Compound; Symmetry; Functional; Result
HfZrGe₂O₈; I4̄, tetragonal; DFT-LDA; electron effective mass 0.79 m_0
Hf₂CrN₃; Immm, orthorhombic; DFT (PBEsol); minimum optical phonon frequency ω_min at the Γ point (imaginary modes negative) 135.7 cm⁻¹
CdZn₂SSe₂; I4̄m2, tetragonal; PET-OMAD-S (machine-learned potential); "isotropic shear modulus μ (Hill approximation) 24.17 GPa; Young's modulus E in the Hill approximation 64.21 GPa; elastic stiffness coefficient c11 101.3 GPa; elastic stiffness coefficient c12 31.55 GPa; elastic stiffness coefficient c13 52.48 GPa; elastic stiffness coefficient c33 85.68 GPa"
ScInAu2O6; P2/m; evGW0@r2SCAN; computed lowest direct band-gap energy E_dir 2.586 eV